Simulation summary

Task: estimate the DFT-PBE result for InSb.
Answer: lattice parameter a 6.636 angstrom
Experimentally, it has a = 6.479 Å (298 K).